Computed values

NaCl (table salt) (R3m) was studied in PBEsol+D3, where its conduction-band effective mass equals 0.48 m₀.
Ca1 I4 In2 (C2/m) was studied in GGA-PBEsol, where its conduction-band effective mass equals 0.59 m₀.
Al1 Cu1 Mg2 Se4 (I-4) (pressurized to 6 GPa) was studied in r2SCAN meta-GGA, where its conduction-band effective mass equals 0.21 m₀.
Within GGA-PBEsol, Mg2 O4 Pd1 (Cmmm) (remark: doubtful) is found to have a conduction-band effective mass of 0.93 m₀.
C12H24N2S2 (P-1) was studied in PBEsol+D3(BJ), where its conduction-band effective mass equals 3.49 m₀.
Within HSE06 hybrid DFT, Zn2PN3 (Cmc21) (-2.4% uniaxial strain along [100]) is found to have a conduction-band effective mass of 0.35 m₀.
Experimentally, ZnS (hexagonal (C6v)) has an electron mass of 0.28 m_e (single crystal). 15R-zinc sulphide was studied in TPSS, where its conduction-band effective mass equals 0.18 m₀.
Within HSE06+D3(BJ), C10H8Br2F2N2Pt (P-1) (pressurized to 0.5 GPa) is found to have a conduction-band effective mass of 1.82 m₀.
Within HLE16, SiP2O6F2 (P-3) (-1.5% biaxial strain in the (0001) plane) is found to have a conduction-band effective mass of 0.91 m₀.
Within DFT-LDA, NO2 (nitrogen dioxide) (P-1) (pressurized to 4.5 GPa) is found to have a conduction-band effective mass of 1.94 m₀.
Within GGA-PBEsol, CsPbCO3H (P-6m2) (pressurized to 1.5 GPa) is found to have a conduction-band effective mass of 0.16 m₀.
F1 O4 Se1 Tl3 (I4/mcm) (-1.2% [001] uniaxial strain) was studied in GGA-PBEsol, where its conduction-band effective mass equals 0.86 m₀.
C9H9ClN2O2 (P-1) (+0.8% (001) biaxial strain) was studied in HSE06+D3(BJ) (remark: doubtful), where its conduction-band effective mass equals 2.86 m₀.
Ba5Se2I6 (C2/m) was studied in rev-vdW-DF2, where its conduction-band effective mass equals 0.84 m₀.
Within r2SCAN+rVV10, As1 Na6 P1 S8 (Pm) (+2% [001] uniaxial strain) (remark: doubtful) is found to have a conduction-band effective mass of 1.94 m₀.
C5H13Cl3N2Cd (P21) was studied in LAK, where its conduction-band effective mass equals 1.15 m₀.